At the scalar-relativistic r2SCAN level, a pair of neutral Ne and V atoms in vacuum (lowest-energy electronic state found) shows a highest occupied orbital energy (2.6 Å apart) of -2.75 eV. According to scalar-relativistic r2SCAN, a pair of neutral Ne and Ti atoms in vacuum (lowest-energy electronic state found) has a highest occupied orbital energy (0.9 Å apart) of -3.71 eV, a highest occupied orbital energy (1 Å apart) of -3.61 eV, a highest occupied orbital energy (1.1 Å apart) of -3.56 eV, a highest occupied orbital energy (1.2 Å apart) of -3.50 eV, a highest occupied orbital energy (1.3 Å apart) of -3.46 eV and a highest occupied orbital energy (1.4 Å apart) of -3.31 eV. According to scalar-relativistic r2SCAN, an isolated pair of neutral Li and Si atoms (lowest electronic state found) has a highest occupied orbital energy (0.25 Å apart) of -7.28 eV, a highest occupied orbital energy (0.3 Å apart) of -6.70 eV, a highest occupied orbital energy (0.35 Å apart) of -5.85 eV, a highest occupied orbital energy (0.4 Å apart) of -5.45 eV, a highest occupied orbital energy (0.45 Å apart) of -5.33 eV and a highest occupied orbital energy (0.5 Å apart) of -5.29 eV. At the scalar-relativistic r2SCAN level, a pair of neutral Co and Ba atoms in vacuum (lowest-energy electronic state found) shows a highest occupied orbital energy (0.7 Å apart) of -1.85 eV, a highest occupied orbital energy (0.8 Å apart) of -2.12 eV, a highest occupied orbital energy (0.9 Å apart) of -2.41 eV, a highest occupied orbital energy (1 Å apart) of -2.61 eV, a highest occupied orbital energy (1.1 Å apart) of -2.68 eV and a highest occupied orbital energy (1.2 Å apart) of -2.66 eV. At the scalar-relativistic r2SCAN level, an isolated pair of neutral Ag and Tl atoms (lowest electronic state found) shows a highest occupied orbital energy (1.5 Å apart) of -4.03 eV, a highest occupied orbital energy (1.6 Å apart) of -3.82 eV, a highest occupied orbital energy (1.8 Å apart) of -4.14 eV, a highest occupied orbital energy (2 Å apart) of -4.27 eV, a highest occupied orbital energy (2.2 Å apart) of -4.32 eV and a highest occupied orbital energy (2.4 Å apart) of -4.32 eV. According to scalar-relativistic r2SCAN, a pair of neutral Sc and Ag atoms in vacuum (lowest-energy electronic state found) has a highest occupied orbital energy (0.6 Å apart) of -3.32 eV, a highest occupied orbital energy (0.7 Å apart) of -3.68 eV, a highest occupied orbital energy (0.8 Å apart) of -3.76 eV, a highest occupied orbital energy (0.9 Å apart) of -3.89 eV, a highest occupied orbital energy (1 Å apart) of -3.95 eV and a highest occupied orbital energy (1.1 Å apart) of -3.92 eV. At the scalar-relativistic r2SCAN level, an isolated pair of neutral N and V atoms (lowest electronic state found) shows a highest occupied orbital energy (1.4 Å apart) of -4.56 eV. According to scalar-relativistic r2SCAN, a pair of neutral V and Tc atoms in vacuum (lowest-energy electronic state found) has a highest occupied orbital energy (0.25 Å apart) of -6.83 eV, a highest occupied orbital energy (0.3 Å apart) of -5.30 eV, a highest occupied orbital energy (0.35 Å apart) of -5.49 eV, a highest occupied orbital energy (0.4 Å apart) of -5.58 eV, a highest occupied orbital energy (0.45 Å apart) of -4.59 eV and a highest occupied orbital energy (0.5 Å apart) of -2.55 eV. According to scalar-relativistic r2SCAN, an isolated pair of neutral Ge atoms (lowest electronic state found) has a highest occupied orbital energy (1.2 Å apart) of -7.14 eV, a highest occupied orbital energy (1.3 Å apart) of -6.85 eV, a highest occupied orbital energy (1.4 Å apart) of -6.59 eV, a highest occupied orbital energy (1.5 Å apart) of -6.34 eV, a highest occupied orbital energy (1.6 Å apart) of -6.12 eV and a highest occupied orbital energy (1.8 Å apart) of -5.67 eV. At the scalar-relativistic r2SCAN level, an isolated pair of neutral He and Na atoms (lowest electronic state found) shows a highest occupied orbital energy (1.2 Å apart) of -2.69 eV, a highest occupied orbital energy (1.3 Å apart) of -2.68 eV, a highest occupied orbital energy (1.4 Å apart) of -2.68 eV, a highest occupied orbital energy (1.5 Å apart) of -2.69 eV, a highest occupied orbital energy (1.6 Å apart) of -2.70 eV and a highest occupied orbital energy (1.8 Å apart) of -2.74 eV. According to scalar-relativistic r2SCAN, a pair of neutral K and Fe atoms in vacuum (lowest-energy electronic state found) has a highest occupied orbital energy (1.8 Å apart) of -3.63 eV, a highest occupied orbital energy (2 Å apart) of -3.49 eV, a highest occupied orbital energy (2.2 Å apart) of -3.07 eV and a highest occupied orbital energy (2.4 Å apart) of -2.68 eV. According to scalar-relativistic r2SCAN, an isolated pair of neutral Cr and Lu atoms (lowest electronic state found) has a highest occupied orbital energy (0.7 Å apart) of -5.18 eV, a highest occupied orbital energy (0.8 Å apart) of -4.32 eV, a highest occupied orbital energy (0.9 Å apart) of -3.82 eV, a highest occupied orbital energy (1 Å apart) of -3.57 eV, a highest occupied orbital energy (1.1 Å apart) of -3.43 eV and a highest occupied orbital energy (1.2 Å apart) of -3.38 eV. At the scalar-relativistic r2SCAN level, a pair of neutral C and Cu atoms in vacuum (lowest-energy electronic state found) shows a highest occupied orbital energy (0.4 Å apart) of -5.99 eV, a highest occupied orbital energy (0.45 Å apart) of -5.74 eV, a highest occupied orbital energy (0.5 Å apart) of -6.18 eV, a highest occupied orbital energy (0.6 Å apart) of -5.61 eV, a highest occupied orbital energy (0.7 Å apart) of -5.56 eV and a highest occupied orbital energy (0.8 Å apart) of -5.59 eV. At the scalar-relativistic r2SCAN level, a pair of neutral Te and Hg atoms in vacuum (lowest-energy electronic state found) shows a highest occupied orbital energy (2.6 Å apart) of -5.42 eV. At the scalar-relativistic r2SCAN level, a pair of neutral Cu and Sr atoms in vacuum (lowest-energy electronic state found) shows a highest occupied orbital energy (2 Å apart) of -3.03 eV, a highest occupied orbital energy (2.2 Å apart) of -3.09 eV and a highest occupied orbital energy (2.4 Å apart) of -3.17 eV. According to scalar-relativistic r2SCAN, a pair of neutral Os and Bi atoms in vacuum (lowest-energy electronic state found) has a highest occupied orbital energy (1.6 Å apart) of -4.44 eV, a highest occupied orbital energy (1.8 Å apart) of -5.09 eV, a highest occupied orbital energy (2 Å apart) of -4.70 eV, a highest occupied orbital energy (2.2 Å apart) of -4.49 eV and a highest occupied orbital energy (2.4 Å apart) of -4.37 eV. According to scalar-relativistic r2SCAN, a pair of neutral B and Zn atoms in vacuum (lowest-energy electronic state found) has a highest occupied orbital energy (1.4 Å apart) of -5.25 eV, a highest occupied orbital energy (1.5 Å apart) of -5.09 eV, a highest occupied orbital energy (1.6 Å apart) of -4.95 eV, a highest occupied orbital energy (1.8 Å apart) of -4.87 eV and a highest occupied orbital energy (2 Å apart) of -4.66 eV. According to scalar-relativistic r2SCAN, an isolated pair of neutral Re atoms (lowest electronic state found) has a highest occupied orbital energy (1.6 Å apart) of -3.81 eV, a highest occupied orbital energy (1.8 Å apart) of -4.15 eV and a highest occupied orbital energy (2 Å apart) of -4.34 eV. At the scalar-relativistic r2SCAN level, a pair of neutral As and Mo atoms in vacuum (lowest-energy electronic state found) shows a highest occupied orbital energy (2.2 Å apart) of -5.28 eV. According to scalar-relativistic r2SCAN, the isolated neutral B–B diatomic system (lowest-energy electronic state found) has a highest occupied orbital energy (0.05 Å apart) of -13.89 eV, a highest occupied orbital energy (0.07 Å apart) of -13.56 eV, a highest occupied orbital energy (0.1 Å apart) of -12.97 eV, a highest occupied orbital energy (0.125 Å apart) of -12.56 eV, a highest occupied orbital energy (0.15 Å apart) of -12.30 eV and a highest occupied orbital energy (0.2 Å apart) of -12.08 eV. At the scalar-relativistic r2SCAN level, a pair of neutral Cl and Y atoms in vacuum (lowest-energy electronic state found) shows a highest occupied orbital energy (0.2 Å apart) of -3.76 eV, a highest occupied orbital energy (0.25 Å apart) of -3.76 eV, a highest occupied orbital energy (0.3 Å apart) of -3.60 eV, a highest occupied orbital energy (0.35 Å apart) of -3.42 eV, a highest occupied orbital energy (0.4 Å apart) of -3.00 eV and a highest occupied orbital energy (0.45 Å apart) of -5.67 eV. At the scalar-relativistic r2SCAN level, a pair of neutral Na and Hf atoms in vacuum (lowest-energy electronic state found) shows a highest occupied orbital energy (0.6 Å apart) of -2.96 eV, a highest occupied orbital energy (0.7 Å apart) of -3.68 eV, a highest occupied orbital energy (0.8 Å apart) of -4.45 eV, a highest occupied orbital energy (0.9 Å apart) of -3.47 eV, a highest occupied orbital energy (1 Å apart) of -2.78 eV and a highest occupied orbital energy (1.1 Å apart) of -2.36 eV. According to scalar-relativistic r2SCAN, a pair of neutral Kr and Sn atoms in vacuum (lowest-energy electronic state found) has a highest occupied orbital energy (2.2 Å apart) of -3.82 eV, a highest occupied orbital energy (2.4 Å apart) of -3.92 eV, a highest occupied orbital energy (2.6 Å apart) of -4.01 eV, a highest occupied orbital energy (2.8 Å apart) of -4.10 eV, a highest occupied orbital energy (3 Å apart) of -4.18 eV and a highest occupied orbital energy (3.25 Å apart) of -4.25 eV. According to scalar-relativistic r2SCAN, a pair of neutral Cr and Ru atoms in vacuum (lowest-energy electronic state found) has a highest occupied orbital energy (1.2 Å apart) of -3.12 eV, a highest occupied orbital energy (1.3 Å apart) of -2.90 eV, a highest occupied orbital energy (1.4 Å apart) of -2.90 eV, a highest occupied orbital energy (1.5 Å apart) of -3.23 eV, a highest occupied orbital energy (1.6 Å apart) of -3.47 eV and a highest occupied orbital energy (1.8 Å apart) of -3.62 eV.